Simulation summary

monoclinic ferric arsenate (C2), cobalt-for-iron substitution (Co_Fe), 1 in every 4 substituted
functional: hybrid DFT (HSE06)
remark: doubtful
calculated widest gap near the Fermi level: 3.361 eV

monoclinic ScAlTa2O8 (P2/m)
functional: HISS
calculated widest gap near the Fermi level: 4.660 eV
calculated gap between filled and empty levels: 4.660 eV

trigonal Ga4Al2P3Sb3 (P3m1)
functional: HISS
calculated widest gap near the Fermi level: 0.470 eV
calculated gap between filled and empty levels: 0.470 eV

rhombohedral KLaIn2Cl6 (R3), neutral vacant chlorine site (Vac_Cl) (site 1 of 2), cell size N_atoms = 30
functional: DFT-PBEsol
calculated widest gap near the Fermi level: 2.158 eV
calculated gap between filled and empty levels: 0.435 eV